CaMg2As2 [P-3m1, No. 164]; DFT-PBEsol; frequency of the lowest Γ-point optical mode (negative values denote imaginary frequencies): 110.6 cm^-1; average high-frequency dielectric constant: 9.152
CdZnO2 [P3m1, No. 156], +1.5% biaxial strain in the (0001) plane; DFT-r2SCAN; theoretical bandgap energy: 0.28 eV
ScCu2GaO4 [P-3m1, No. 164], +1.5% biaxial strain in the (0001) plane; DFT-r2SCAN (remark: doubtful); directionally averaged hole effective mass (harmonic mean): 2.176 m₀
AgInBi2 [Immm, No. 71], +2% biaxial strain in the (001) plane, other dimensions held; DFT-PBE; near-Fermi-level density of states (DOS, window half-width ≈ 0.2 eV): 0.520 states/eV per atom; mean Fermi speed: 8.118 10⁵ m/s; average of the two in-plane principal stresses (tension taken as positive): 1.900 GPa
Mg3FeSi2O8 [Pmc21], +2% biaxial strain in the (001) plane; MACE-MPA-0 (machine-learned potential); atomic volume: 11.2 Å³ per atom
Hg3Se2Te [P3m1, No. 156]; DFT-PBEsol; ΔE_f: -0.16 eV per atom
Pb2TiZrO6 [Amm2, No. 38]; revPBE; directionally averaged hole effective mass (harmonic mean): 0.565 m₀
CuNi7 [Fm-3m]; revPBE; total magnetic moment per atom: 0.49 Bohr magnetons per atom
InS [Pnnm, No. 58]; DFT-PBE; directionally averaged hole effective mass (harmonic mean): 0.672 m₀
CdZnNb2S7 [C2, No. 5]; HSEsol; theoretical bandgap energy: 1.31 eV
Ti2Nb2CN3 [Pmmm, No. 47]; DFT-r2SCAN; theoretical bandgap energy: 0.00 eV
Ni6MnS8 [Fm-3m, No. 225]; DFT-PBEsol; total magnetic moment per atom: 0.18 Bohr magnetons per atom